Simulation summary

When aqueous [Au(NO3)(H2O)] (linear, singlet, ligand bound by 1 O; ligand, in any protonation state: nitrate) is calculated with B3LYP-D4/C-PCM with 12 explicit outer waters, the mean bond length from Au to the ligand's O is 2.057 Å, the mean bond length from Au to water is 2.047 Å, the number of hydrogen bonds donated to the outer waters is 2 and the number of hydrogen bonds accepted from the outer waters is 3.